Calculated properties

r2SCAN meta-GGA run on intermetallic Nb₂Fe (I4₁/amd, no. 141) finished: net spin moment = 0.76 μB per atom
r2SCAN+U run on ordered Ba₀.₅Sr₁.₅BiFeO₆ (P1, no. 1) finished: calculated band gap = 1.08 eV
r2SCAN meta-GGA run on intermetallic Ag₂Zn (I4/mmm, no. 139), spin-unpolarized finished: cell volume per atom = 16.1 Å³/atom
r2SCAN+rVV10 run on intermetallic V₃Tc₃MnRu (R3̄m, no. 166), (415̄0) face finished: E_surf = 3.51 J/m2
r2SCAN meta-GGA run on copper indium oxide (Cu₃InO₆) (R3̄, no. 148) finished: cell volume per atom = 11.1 Å³/atom
r2SCAN meta-GGA run on strontium rhodium oxide (Sr₃RhO₅) (P1̄, no. 2) (remark: the magnetic order is undecided) finished: net spin moment = 0.07 μB per atom
r2SCAN meta-GGA run on indium rhodium vanadium oxide (InRhVO₆) (Pc, no. 7) finished: cell volume per atom = 10.8 Å³/atom
r2SCAN+rVV10 run on arsenious oxide (As₂O₃) (Pna2₁, no. 33), (100) face finished: E_surf = 0.13 J/m2